HfOS in P4/nmm by r²SCAN+rVV10, averaged at 300 K -> mean hole mass 0.65 mₑ
ThGeO4 in I41/a by r²SCAN, averaged at 300 K -> mean hole mass 3.19 mₑ
AgI in F-43m by r²SCAN+D4, averaged at 300 K -> mean hole mass 0.83 mₑ
BeCu2SiSe4 in I-4 by r²SCAN, averaged at 300 K -> mean hole mass 0.73 mₑ